compound; system; method; remark; distance from Al to its nearest neighbor [Å]
amorphous La2O3 with one added Al atom; charge +3 e, most stable site in each amorphous cell, cell-averaged; r2SCAN meta-GGA; "this method missed its lab check; a learned potential made the glass"; 1.77
interstitial Al atom in porous organosilicate glass (SiCOH) with two methyls per three Si atoms; charge +2 e, most stable site in each amorphous cell, cell-averaged; r2SCAN meta-GGA; "this method missed its lab check; the glass is a bond-switching model"; 1.92